Sr3YPd8 [Cm], V_Sr^0 defect (next to 12 Pd, 3 Sr and 1 Y), 36 atoms per supercell, pure elements as reference | DFT-PBEsol | E_form: 1.37 eV
La4SnSbSe2 [P2/m], V_La^0 defect (next to 1 Sb, 3 Se and 2 Sn), 32 atoms per supercell, pure elements as reference | AM05 (remark: doubtful: it includes the strain energy of another functional's geometry) | E_form: 3.76 eV
Cr2FeGaN [P4/mmm], neutral Ga-on-Cr antisite, 30-atom cell, from the pure elements | DFT-PBEsol (remark: doubtful) | E_form: 2.30 eV
Ta2MoN3 [P-6m2], V_Mo^0 defect, 24 atoms per supercell, pure elements as reference | BEEF-vdW | E_form: 0.50 eV
LiSnS2 [R-3m], V_Li^0 defect, 28 atoms per supercell, pure elements as reference | DFT-HSE06 (remark: doubtful: it includes the strain energy of another functional's geometry) | E_form: 1.79 eV
GaAl6P7 [R3], Cu_i^0 defect, 28 atoms per supercell, pure elements as reference | r2SCAN+rVV10 (remark: doubtful: it includes the strain energy of another functional's geometry) | E_form: 2.15 eV
Cd5ZnSTe5 [P3m1], V_Cd^0 defect (site 4 of 5), 36 atoms per supercell, pure elements as reference | DFT-PBEsol | E_form: 2.72 eV
In3NAsSb [Cm], V_N^0 defect, 36 atoms per supercell, pure elements as reference | DFT-PBEsol | E_form: -0.07 eV
iron monoaluminide [Imma], Fe_Al^0 defect, Fe-rich limit, 36-atom supercell | SevenNet-l3i5 (machine-learned potential) | E_form: -0.25 eV
Y2Ir3Zn [R-3m], neutral Ir vacancy, 24-atom cell, from the pure elements | MACE-MPA-0 (machine-learned potential) | E_form: 2.26 eV
SrIn8 [I4/mmm], Sr_In^0 defect (next to 11 In and 1 Sr), In-rich limit, 27-atom supercell | PET-OMat-S (machine-learned potential) | E_form: 0.59 eV
InAlN2 [Pmn21], neutral N interstitial, 32-atom cell, from the pure elements | DFT-r2SCAN | E_form: 4.08 eV